| Formula | Symmetry | System | Theory | Remark | Result |
|---|---|---|---|---|---|
| S4Sc3 | P63/m, no. 176 | - | r2SCAN meta-GGA | the magnetic order is undecided | net spin moment 0.04 μB per atom |
| RbTe2Y | P63/mmc, no. 194 | - | HSE06 hybrid DFT | - | calculated minimum direct energy gap 2.92 eV; calculated Eg (with SOC) 1.72 eV |
| AlO3V | R-3, no. 148 | - | HSE06 hybrid DFT | - | static k value 13.7 |
| BaO13Ti6 | P-1, no. 2 | Pt substituting for Ti | the study of a defect (r2SCAN, against HSE06's band edges) | - | defect formation energy at mid-gap under the most favorable growth conditions 0.60 eV |
| Cr2Ta3O12 | P2/c | - | r2SCAN meta-GGA | - | maximum magnetic moment on an individual atom 1.31 μB; magnetization 0.13 T; spin polarization ratio at the Fermi energy (absolute value) 100 %; energy of the lowest non-ferromagnetic order relative to the ferromagnetic state 21 meV per magnetic atom |
| MgBe7Sn8Sb16 | I-4 | - | HSEsol | - | net spin moment 0.00 μB per atom |
| Ti3C2 | P-3m1 | - | r2SCAN meta-GGA | - | net spin moment 0.00 μB per atom |
| Lu4Hf3O12 | P-1 | (2-10) surface | r2SCAN meta-GGA | - | surface energy γ 1.23 J/m^2 |
| ZrSiO4 | I41/amd | - | mBJ | - | calculated minimum direct gap minus fundamental gap with the modified Becke–Johnson potential 0.13 eV |
| Cu3Mn3O8 | C2/m, no. 12 | neutral O-site vacancy, O-rich conditions | r2SCAN meta-GGA | - | E_f 3.02 eV |
| Bi5CuS8 | C2, no. 5 | - | r2SCAN+rVV10 | - | net spin moment 0.00 μB per atom |
| Ag4LaZn2 | I4/mmm, no. 139 | - | r2SCAN meta-GGA | - | shear elastic modulus 25 GPa; Young's modulus of elasticity 67 GPa |
| K6CdTe4 | P63mc | - | r2SCAN+rVV10 | - | shear elastic modulus 7 GPa; Young's modulus of elasticity 18 GPa |
| Sc31TaAg32 | Im-3m | - | DFT (PBEsol) | - | formation energy from the elements -0.28 eV atom⁻¹ |
| (10-12)-oriented Ge2LaMgNi2 surface | P-3m1, no. 164 | spin-paired calculation | r2SCAN meta-GGA | - | workfunction 3.89 eV |
| perovskite InLaO3 | - | - | G0W0@r2SCAN | - | calculated G₀W₀ gap 4.70 eV |